Simulation summary

When Ni9CoFe2 (Cmmm, No. 65) is calculated with GGA-PBEsol, the electronic density of states near the Fermi level (within about 0.4 eV) is 1.087 states/eV per atom, the spin polarisation near the Fermi level is -67.21 % and the highest spin moment of any atom is 2.805 μ_B.

We ran HSE06+D3(BJ) on vacancy-ordered double perovskite PdRb2I6 (+3% uniaxial strain along [111], other dimensions held) and found that its calculated electronic band gap is 0.46 eV.

We ran GGA-PBEsol on In2CuCo (P-6m2, No. 187) (at 9 GPa) and found that its electronic density of states near the Fermi level (within about 0.2 eV) is 0.652 states/eV per atom, its spin polarisation near the Fermi level is -30.58 % and its highest spin moment of any atom is 0.613 μ_B.

We ran MACE-MPA-0 (machine-learned potential) on GaAl2P3 (Cmc21) (Cmc21 order with 44% unlike pairs) and found that its volume is 20.9 Å³/atom.

When PdCo (P3m1, No. 156) (+2% biaxial strain in the (11-20) plane) is calculated with SevenNet-0 (machine-learned potential), the volume is 13.9 Å³/atom.

We ran vdW-DF-C09 on Zn2CdMg2O5 (Imm2, No. 44) (remark: doubtful) and found that its harmonic average of the effective mass of holes over crystal directions is 0.793 m₀.

When beta-NiZn (Pm-3m) is calculated with GGA-PBE (remark: without LO-TO splitting), the highest-frequency Γ mode without LO–TO splitting is 237 cm⁻¹.

When SiSn (P3m1) is calculated with GFN1-xTB (tight binding), the elastic constant C44 is 20.85 GPa, the Poisson's ratio (Voigt–Reuss–Hill average) is 0.329, the Vickers hardness (empirical model) is 3.550 GPa, the longitudinal acoustic velocity (polycrystalline average) is 4.545 km s⁻¹, the polycrystalline transverse sound velocity is 2.296 km s⁻¹ and the Debye temperature derived from elastic moduli is 254.4 K.

When WC-type TaN (+2.4% uniaxial strain along [0001]) is calculated with GGA-PBE (remark: without LO-TO splitting), the highest-frequency Γ mode without LO–TO splitting is 490 cm⁻¹.

When Al3CoWTi (Amm2, No. 38) is calculated with r²SCAN (remark: doubtful: it includes the strain energy of another functional's geometry), the formation enthalpy is -0.23 eV/atom.

When Ag3Na3O2I2 (P-4m2, No. 115) (-2% biaxial strain in the (001) plane) is calculated with MACE-MPA-0 (machine-learned potential), the strain energy per atom is 2.962 meV/atom and the direction-averaged in-plane stress σ_ip (positive for tension) is -1.160 GPa.

When HfSn4S8Se2 (P3m1) is calculated with PBE+D3(BJ), the volume is 23.0 Å³/atom.

When InGaBN3 (P3m1, No. 156) is calculated with GW (G₀W₀@PBEsol), the calculated lowest direct bandgap is 1.598 eV.

When Ca3Hf3Cd2C2 (P-4m2) is calculated with r²SCAN, the a is 4.673 Å, the unit cell dimension c is 9.705 Å, the theoretical density is 7.087 g/cc, the mean nearest-neighbour (NN) spacing is 2.511 Å, the d_min(C–first shell) is 2.180 Å and the longest C–neighbour distance in the first coordination sphere is 2.673 Å.

When Pb2SO5 (C2/m, No. 12) (+2% biaxial strain in the (001) plane, other dimensions held) is calculated with GGA-PBE, the calculated electronic band gap is 3.14 eV.

When Ga3P2Sb (P3m1, No. 156) is calculated with GGA-PBEsol, the formation enthalpy is -0.24 eV/atom.